Computed values

Formula & Symmetry & System & Functional & Average U value from linear response theory [eV] & Mean extended Hubbard parameter V for metal–ligand pairs (linear response) [eV] & d character of the VBM (PBEsol+U+V) [%] \\
\hline
LiSrCrF6 & P-31c & element: Cr & PBEsol+U+V & 5.74 & 2.13 & 55 \\
CsCoO2 & I-42d & element: Co & PBEsol+U+V & 7.37 & 1.82 & 18 \\
Mn3W2Br12 & C2/m & element: W & PBEsol+U+V & 3.03 & 0.19 & 52 \\
LiNiWCl6 & P222_1 & element: W & PBEsol+U+V & 3.03 & 0.10 & 51 \\
KFe3O6 & C2/m & element: Fe & PBEsol+U+V & 6.70 & 1.20 & 16 \\
MnGeN2 & I-42d & element: Mn & PBEsol+U+V & 6.94 & 0.81 & 19 \\
Li4RhO4 & P4_2/mcm & element: Rh & PBEsol+U+V & 5.06 & 1.38 & 7 \\
CsCoAlF6 & C2/m & element: Co & PBEsol+U+V & 7.20 & 1.21 & 45 \\
La2ZnNiO5 & Ima2 & element: Ni & PBEsol+U+V & 8.06 & 0.75 & 15 \\
KLi2MnF6 & P-1 & element: Mn & PBEsol+U+V & 5.27 & 1.29 & 52 \\
YVO3 & Pnma & element: V & PBEsol+U+V & 6.03 & 1.08 & 51 \\
Co4O3(AsO4)2 & P-1 & element: Co & PBEsol+U+V & 7.87 & 1.21 & 8 \\
BiCuO3 & R3c & element: Cu & PBEsol+U+V & 9.63 & 1.20 & 4 \\
HgZnCrCl4 & I-4 & element: Cr & PBEsol+U+V & 6.45 & 0.55 & 12 \\
Dy2CoRuO6 & P2_1/c & element: Co & PBEsol+U+V & 8.11 & 0.83 & 31 \\
LiCo2O4 & Imma & element: Co & PBEsol+U+V & 8.75 & 1.23 & 4 \\
CoF2 & P42/mnm & element: Co & PBEsol+U+V & 7.14 & 1.01 & 44 \\
Rb2HgNiF6 & Fm-3m & element: Ni & PBEsol+U+V & 8.72 & 1.59 & 10 \\
Li3V2O5 & P-1 & element: V & PBEsol+U+V & 6.01 & 1.07 & 47 \\
La2CuFeO6 & P21/c & element: Cu & PBEsol+U+V & 9.27 & 1.09 & 13 \\
NiFeO(PO4) & C2/c & element: Ni & PBEsol+U+V & 8.14 & 1.07 & 15 \\
Co3As2O6 & I-43m & element: Co & PBEsol+U+V & 7.80 & 1.22 & 10 \\
MnTcO3 & R3c & element: Tc & PBEsol+U+V & 4.87 & 1.19 & 34 \\
K2CoPdF6 & P4/m & element: Pd & PBEsol+U+V & 5.92 & 1.35 & 40 \\
MnPO4 & P21/c & element: Mn & PBEsol+U+V & 7.49 & 1.16 & 8 \\
MnFeF6 & C2/c & element: Mn & PBEsol+U+V & 6.67 & 1.45 & 33 \\